compound; symmetry; case; functional; remark; result
Ti2MnBa3O9; P63mc, #186; calculated at 600 K; r2SCAN+U; -; "phonon thermal conductivity (κph) 2.7 W m-1 K-1; lattice thermal conductivity without isotope scattering 2.7 W m-1 K-1; κph with boundary scattering for 100 nm grains 2.3 W m-1 K-1; phonon thermal diffusivity 0.92 mm²/s; constant-volume volumetric heat capacity ρc_v 2.98 MJ/(m³ K); anharmonic linewidth/frequency (heat-capacity-weighted, %) 4.5"
ordered CuIn0.5Al0.5SeS; P1, #1; -; r²SCAN; signs depend on the cell's orientation; "second-order NLO tensor element d14 -6.02 pm/V; second-order NLO tensor element d16 -5.82 pm/V; second-order NLO tensor element d12 5.08 pm/V; second-order NLO tensor element d33 3.32 pm/V"